Calculated properties

Formula	System	Theory	Remark	Result
(100)-oriented Si0.5Ge0.5 with a bare surface (tilted dimers, p(2×2) superstructure)	N atom (bonded to 2 C and Hf; one of 2 alike) of intact adsorbed Hf(NMe2)4, coverage 0.82 × 10¹⁴ cm⁻²	PBEsol ΔSCF on r2SCAN+rVV10 geometries	its lab check passed, but had no case like this; one random arrangement of the alloy; a bond of the surface opens	N 1s BE (vs. E_vac of the adsorbate-free surface, one-point calibration to experiment) 403.10 eV
pristine Al(111)	N atom (bonded to 2 C and Sn; one of 2 alike) of intact adsorbed Sn(NMe2)4, coverage 0.91 × 10¹⁴ cm⁻²	RPBE ΔSCF on r2SCAN+rVV10 geometries	its lab check passed, but had no case like this; partly dissociated, with a bond stretched by over 18%; at best metastable, as a reacted form is lower; a charge-transfer final state, so the main line may lie higher	BE(N 1s) relative to the Fermi edge with single-line experimental calibration 397.64 eV
Si(100)-(2×1), with one OH and one H on each dimer, and every OH on the same side of the row	N atom (in a molecule with no bond to the surface; bonded to 3 C; accepting an H bond from O) of intact adsorbed NEt3, coverage 0.85 per nm²	PBEsol ΔSCF on r2SCAN+rVV10 geometries	the surface is metastable, as it has a lower form	N 1s BE (vs. E_vac of the adsorbate-free surface, one-point calibration to experiment) 404.25 eV
clean AlN(10-10) surface	surface N atom (bonded to 3 Al, and to Si of the adsorbate; 0.2 Å above the adsorbate-free surface's top heavy atom; one of 2 alike) beside reacted Si2Cl6 (split into Cl4Si2 (on Al and N) and 2 × Cl (on Al)), coverage 1.08 × 10¹⁴ cm⁻²	PBEsol ΔSCF on r2SCAN+rVV10 geometries	its lab check passed, but had no case like this; other products may be lower	N 1s BE (vs. E_vac of the adsorbate-free surface, one-point calibration to experiment) 402.86 eV; N 1s chemical shift referenced to the substrate's own N 1s line 1.50 eV
nitrided SiO2 on 4H-SiC(11-20)	N atom (bonded to 3 Si at 1.75 to 1.77 Å; 5.1 Å from the defect's centre; 0.9 Å into the 4H-SiC from the interface) at interstitial H (charge -1; 3.5 Å into the amorphous SiO2 from the interface) in a stack	PBEsol ΔSCF on HSE06 geometries	atoms' shifts narrowly missed their lab check; one small model of the interface	N 1s XPS peak position in binding energy (4H-SiC VBM at zero, calibrated to one measured peak) 396.37 eV
bare GaAs(110)	N atom (bonded to 2 C and Ti; one of 2 alike) of intact adsorbed Ti(NMe2)4, coverage 0.74 per nm²	r2SCAN ΔSCF on r2SCAN+rVV10 geometries	its lab check passed, but had no case like this	N 1s BE (vs. E_vac of the adsorbate-free surface, one-point calibration to experiment) 403.30 eV
(010)-oriented β-Ga2O3 with a hydroxylated surface (terminal OH: 5.8 × 10¹⁴ cm⁻², bridging OH: 5.8 × 10¹⁴ cm⁻²)	N atom (in C9H17N2Zr; bonded to 2 C and Zr) of the adsorbed product of the step O-H* + ZrCp(NMe2)3 → O-Zr(C5H5)(NMe2)2* + HNMe2, coverage 0.73 × 10¹⁴ cm⁻²	r2SCAN ΔSCF on r2SCAN+rVV10 geometries	its lab check passed, but had no case like this; the product may have lower forms	N 1s BE (vs. E_vac of the adsorbate-free surface, one-point calibration to experiment) 402.46 eV
Al2O3 (amorphous, 7.2 surface OH per nm²)	N atom (bonded to 2 C and Zr; accepting an H bond from O) of intact adsorbed ZrCp(NMe2)3, coverage 0.45 × 10¹⁴ cm⁻²	PBEsol ΔSCF on r2SCAN+rVV10 geometries	its lab check passed, but had no case like this; one small patch, and a learned potential made the glass; the surface is metastable, as it has a lower form; at best metastable, as a reacted form is lower; a bond of the surface opens	N 1s BE (vs. E_vac of the adsorbate-free surface, one-point calibration to experiment) 403.23 eV
bare (0001)-oriented β-Si3N4 surface	surface N atom (bonded to 3 Si, and to Hf of the adsorbate; level with the adsorbate-free surface's top heavy atom) beside reacted HfCp(NMe2)3 (split into C11H22HfN3 (on N and Si) and H (on N)), coverage 0.67 × 10¹⁴ cm⁻²	HSE06 ΔSCF on r2SCAN+rVV10 geometries	its lab check passed, but had no case like this; the surface is metastable, as it has a lower form; other products may be lower	N 1s BE (vs. E_vac of the adsorbate-free surface, one-point calibration to experiment) 402.71 eV; N 1s chemical shift referenced to the substrate's own N 1s line 0.05 eV
hydroxylated wurtzite ZnO(0001), with 5.6 bridging OH per nm²	N atom (in C3H10NOSn; bonded to 2 C and Sn, and to Zn of the surface) of the adsorbed product of the step O-SnMe(NMe2)2* + H2O → O-SnMe(NMe2)(OH)* + HNMe2 (earlier: SnMe(NMe2)3 binds at O-H and loses NMe2 as HNMe2), coverage 0.92 per nm²	HSE06 ΔSCF on r2SCAN+rVV10 geometries	its lab check passed, but had no case like this; the slab has an unscreened polarization field; the slab's own field lowers the top's lines by roughly 0.2 eV against the substrate's; the product may have lower forms	N 1s BE (vs. E_vac of the adsorbate-free surface, one-point calibration to experiment) 401.80 eV
hydroxylated m-HfO2(-111) with 2.3 terminal OH, 2.3 bridging OH and 2.3 H2O per nm²	N atom (in C6H18N3Zr; bonded to 2 C and Zr, and to Hf of the surface) of the adsorbed product of the step O-H* + Zr(NMe2)4 → O-Zr(NMe2)3* + HNMe2, coverage 0.76 × 10¹⁴ cm⁻²	r2SCAN ΔSCF on r2SCAN+rVV10 geometries	its lab check passed, but had no case like this; the product may have lower forms	N 1s BE (vs. E_vac of the adsorbate-free surface, one-point calibration to experiment) 403.08 eV
TiN(111) with a complete NH monolayer at the would-be N positions	surface N atom (bonded to 3 Ti, and to Zr of the adsorbate; level with the adsorbate-free surface's top heavy atom) beside the adsorbed product of the step N-H* + ZrCl4 → N-ZrCl3* + HCl, coverage 1.08 × 10¹⁴ cm⁻²	r2SCAN ΔSCF on r2SCAN+rVV10 geometries	its lab check passed, but had no case like this; an idealized termination; the product may have lower forms	BE(N 1s) relative to the Fermi edge with single-line experimental calibration 396.01 eV; N 1s chemical shift referenced to the substrate's own N 1s line -1.21 eV; initial-state part of BE(N 1s) − BE(substrate N 1s) -1.22 eV; final-state relaxation term in BE(N 1s) − BE(substrate N 1s) 0.01 eV
clean GaN(10-10) surface	surface N atom (bonded to 3 Ga, and to Al of the adsorbate; 0.1 Å above the adsorbate-free surface's top heavy atom) beside reacted AlMe2(OiPr) (split into C4H10AlO (on Ga and N) and CH3 (on Ga)), coverage 1.01 × 10¹⁴ cm⁻²	PBEsol ΔSCF on r2SCAN+rVV10 geometries	its lab check passed, but had no case like this; other products may be lower	N 1s BE (vs. E_vac of the adsorbate-free surface, one-point calibration to experiment) 402.21 eV; N 1s chemical shift referenced to the substrate's own N 1s line 0.13 eV
pristine Mo(110)	N atom (bonded to 2 C and Mo, and to Mo of the surface; one of 3 alike) of intact adsorbed Mo(NMe2)4, coverage 0.89 × 10¹⁴ cm⁻²	PBEsol ΔSCF on r2SCAN+rVV10 geometries	its lab check passed, but had no case like this; partly dissociated, with a bond stretched by over 18%	BE(N 1s) relative to the Fermi edge with single-line experimental calibration 398.67 eV
pristine Cu(111)	N atom (in C6H18N3Sn; bonded to 2 C and Sn, and to Cu of the surface) of reacted Sn(NMe2)4 (split into C6H18N3Sn (on Cu) and C2H6N (on Cu)), coverage 0.67 × 10¹⁴ cm⁻²	PBEsol ΔSCF on r2SCAN+rVV10 geometries	its lab check passed, but had no case like this; other products may be lower	BE(N 1s) relative to the Fermi edge with single-line experimental calibration 398.08 eV
clean (010) face of orthorhombic NiSi (Pnma, shortest axis b)	N atom (bonded to 2 C and Zr, and to Si of the surface; one of 2 alike) of intact adsorbed ZrCp(NMe2)3, coverage 0.44 × 10¹⁴ cm⁻²	PBEsol ΔSCF on r2SCAN+rVV10 geometries	its lab check passed, but had no case like this; the thin slab distorts; the surface is metastable, as it has a lower form; partly dissociated, with a bond stretched by over 18%	BE(N 1s) relative to the Fermi edge with single-line experimental calibration 399.08 eV